Simulation summary

Crystal; System; Theory; Remark; Result
interfacial O interstitial in the C49-TiSi₂(021)/Si(110) contact; sheet concentration of 1.19×10¹⁴ atoms/cm²; HSE06 hybrid DFT; "another sort of site lies lower; an idealized interface; the same calculation in r2SCAN failed its lab check"; "barrier height for electrons (Φ_B,n) 0.52 eV; Schottky barrier height to p-type material, φ_Bp 0.63 eV"
film of a-Si₀.₆Be₀.₄O₀.₉₇N₀.₄₂ on 4H-SiC; -; r²SCAN with hybrid band edges; "a learned potential made the glass; this method failed a lab check: barrier for electrons"; conduction band offset (insulator relative to the semiconductor) 2.49 eV
MoTe₂ monolayer/Nb₂CS₂; -; r²SCAN+rVV10 with HSE06 band edges; this method failed a lab check: a barrier's change between two contacts, against spectra; "Schottky barrier Φ_n 1.377 eV; Schottky barrier Φ_p -0.001 eV"
Hf-terminated SrHfO₃(101) with a RuAl(110) overlayer; -; r²SCAN+rVV10 with HSE06 band edges; -; Schottky barrier Φ_n 2.67 eV